DFT results

## Cd$_2$ZnTe$_3$ in P3m1, No. 156, -0.5% biaxial strain in the (0001) plane
r2SCAN results
lowest optical phonon at the zone centre (negative if imaginary): 27.11 cm⁻¹